DFT results

At the HSE06 on r²SCAN geometries level, an In atom (bonded to 6 O; to 5 O without the defect; 3.34 Å from the defect) at an O vacancy (charge +2; the missing O was bonded to 2 In and 2 Zn; nearest metals Zn at 2.3 Å, In at 2.5 Å, Zn at 3.1 Å, Ga at 3.3 Å and In at 3.3 Å) in InGaZnO4 in a low-density amorphous state at 5.24 g/cm³ (remark: such values missed their lab check, which had only other elements; a learned potential made the glass) shows a ¹¹⁵In quadrupole coupling C_Q (eQV_zz/h) of 327 MHz.